[rev-vdW-DF2] gaseous Fe(C12H20P)2 (C12H20P has SMILES CCc1[p-]c(CC)c(CC)c1CC), from the crystal with space group C2/c, 4 formula units per primitive cell: dipole moment = 0.24 D, mean Fe-P bond length = 2.293 Å, mean Fe-C bond length = 2.068 Å
[ωB97X-D3(BJ)] gaseous Al(CH3CH(CH3)O)(CH3)(PH2): dipole moment = 0.73 D
[ωB97X-D3(BJ)] gaseous CrO2(CH3N(CH3)NH)Cl: dipole moment = 7.00 D
[ωB97M-V without VV10//ωB97X-D3(BJ)] gaseous WO2(OtBu)2, name: bis(tert-butoxo)dioxotungsten: dipole moment = 4.70 D